Task: estimate the HSE06 result for La1 Pd2 Si1 (space group R-3m, no. 166).
Answer: B_0 103 GPa

Q: What does PBEsol give for Hf1 Ir1 Mg1 Zn1 (space group F-43m, no. 216)?
A: The B_0 is 145 GPa.

Q: What does HSE06 give for O6 Sn1 Sr1 Te1 (space group P312, no. 149)?
A: The B_0 is 99 GPa.

Task: estimate the PET-OMAD-S (machine-learned potential) result for La2CuOsSi6 (space group Amm2).
Answer: B_0 107 GPa